First-principles data

Within RPBE//rev-vdW-DF2, the elementary step MoCl5* + H* ⟶ MoCl4* + HCl* on H-precovered Mo(321) at 10.8 H per nm² (1.11 nm² cell) (remark: the layer rearranges into a higher form than its reference, and a lower one may exist; it may split as it lands; only an estimate, as no saddle converged) is found to have a reaction barrier referenced to the separately adsorbed reactants of 1.47 eV.
the reaction of adsorbed HI with adsorbed O to give adsorbed OH and adsorbed I on the (100) surface of CoSi terminated by both Co and Si was studied in rev-vdW-DF2 (remark: this method missed its lab check), where its reaction barrier referenced to the separately adsorbed reactants equals 0.25 eV.
the reaction Ru(acac)3* + H* → Ru(acac)2* + Hacac* on Ru(0001) precovered with 7.5 H per nm² (1.59 nm² cell, Hacac: acetylacetone (enol), acac: acetylacetonate) was studied in rev-vdW-DF2 (remark: this method missed its lab check on clean surfaces' barriers; the barrier may be too low, as DFT didn't follow the whole path; DFT didn't follow the whole path), where its reaction barrier referenced to the separately adsorbed reactants equals 1.23 eV.
the reaction CH2C* + O* → CHC* + OH* on the W(110) surface was studied in optB88-vdW//rev-vdW-DF2 (remark: the same calculation in rev-vdW-DF2 missed its lab check; a lower path, on which other bonds change too, may exist), where its reaction barrier referenced to the separately adsorbed reactants equals 1.55 eV.
the reaction IrF2* + H* → IrF* + HF* on Ir(211) precovered with 3.7 N per nm² (1.09 nm² cell) was studied in RPBE//rev-vdW-DF2 (remark: an adsorbed state may be short-lived), where its reaction barrier referenced to the separately adsorbed reactants equals 0.19 eV.
Within RPBE//rev-vdW-DF2, the reaction Rh(acac)(cod)* + O* → Rh(cyclo[CH2CH2CHCHCH2CHCHCH])(acac)* + OH* on Rh(111) (acac: acetylacetonate, cod: 1,5-cyclooctadiene) is found to have a reaction barrier referenced to the separately adsorbed reactants of 2.07 eV.
the step in which adsorbed RhCl(PF3)2 and adsorbed AlCl2 react to give adsorbed Rh(PF3)2 and adsorbed AlCl3 on Al/Rh-terminated RhAl(110) was studied in RPBE//rev-vdW-DF2 (remark: a lower minimum lies just before the saddle), where its reaction barrier referenced to the separately adsorbed reactants equals 0.08 eV.
Al(CH3)2Cl* + TiI4* → Al(CH3)2ClI* + TiI3* on Al3Ti(110) (Al termination) was studied in optB88-vdW//rev-vdW-DF2 (remark: the same calculation in rev-vdW-DF2 missed its lab check; an adsorbate has partly split; close to its periodic image, so may depend on the cell's size; only an estimate, as no saddle converged), where its reaction barrier referenced to the separately adsorbed reactants equals 0.20 eV.
Within optB88-vdW//rev-vdW-DF2, MoBr4* + SiH3* → MoBr3* + SiH3Br* on Mo3Si(110) (Si termination) (remark: the same calculation in rev-vdW-DF2 missed its lab check; only an estimate, as no saddle converged) is found to have a reaction barrier referenced to the separately adsorbed reactants of 0.92 eV.
the reaction Ti(N(CH3)2)2Cl* + Al(CH3)3Cl* → Ti(N(CH3)2)2(CH3)Cl* + Al(CH3)2Cl* on Al-terminated γ-TiAl(110) was studied in RPBE//rev-vdW-DF2 (remark: a lower minimum lies just before the saddle; only an estimate, as no saddle converged), where its reaction barrier referenced to the separately adsorbed reactants equals 1.90 eV.
*MoCl4 + *SiH3 → *MoCl3 + *SiH3Cl on Si-terminated tetragonal-phase MoSi2(112) was studied in rev-vdW-DF2 (remark: this method missed its lab check; further bonds break past the saddle), where its reaction barrier referenced to the separately adsorbed reactants equals 0.69 eV.